[PBE] HfTiO4 (C2/m), +3% biaxial strain in the (001) plane: calculated bandgap = 3.16 eV [experiment: HfTiO4 (orthorhombic, Pbcn): optical gap = 3.42 eV (film, annealed, indirect allowed transition, XPS Hf:Ti 0.38:0.62, optical absorption)]
[PBEsol] tetragonal calcium lead hafnium oxide CaPbHf2O6 (P4/mmm), lattice parameters set to CaPbTi2O6 values: calculated bandgap = 3.30 eV